Calculated properties

HSE06 predicts that the Ti6Sn2O(111) surface in Fm-3m, #225 (19.1 Å slab) has a theoretical E_gap of 0.00 eV.
rVV10 gives a freestanding sheet of MoVSeTe3 in C2/m, #12 (3 layers thick) a theoretical E_gap of 0.00 eV.
HSE06 predicts that the (001) surface of Ba2MgO3 in C2/c (12.5 Å film) has a theoretical E_gap of 3.82 eV.
HSE03 predicts that MgPtNiAl in F-43m has a theoretical E_gap of 0.00 eV.
PBEsol+DMFT gives Tl2MnSiSe4 in I-42m, #121 (remark: not the ground state) a theoretical E_gap of 1.15 eV.
HSE06 gives YNi4Sn6 in I-42m a theoretical E_gap of 0.00 eV.
HISS+SOC predicts that RbHg2InTe4 in I222 has a theoretical E_gap of 2.18 eV.
r²SCAN+rVV10 predicts that RuIr2Co2 in R-3m, #166 has a theoretical E_gap of 0.00 eV.
vdW-DF-C09 predicts that the lead hexafluorozirconate(110) surface in Cmme, #67 (15.6 Å slab) has a theoretical E_gap of 5.11 eV.
PBE0 predicts that MgHg4Se2S2Te in C2, #5 has a theoretical E_gap of 0.79 eV.
vdW-DF2 gives CdHg2Se2Te in Cmc21 a theoretical E_gap of 0.00 eV.
HSE06 predicts that the (001) surface of NbW6Mo5 in Immm (6.7 Å film) has a theoretical E_gap of 0.00 eV.
HSE06 gives AgCdPS4 in C2, #5 a theoretical E_gap of 3.11 eV.
LDA gives the PdAg5Sn2(11-20) surface in P3m1, #156 (4.6 Å slab) a theoretical E_gap of 0.00 eV.
HISS gives a (10-10) film of Y3PdAl3Si2 (about 12 Å thick (on the ordered crystal's own axes), with La for the outermost Y) a theoretical E_gap of 0.00 eV.
HSE06 gives the (010) surface of TiSiC2 in Pmc21 (11.9 Å film) a theoretical E_gap of 0.95 eV.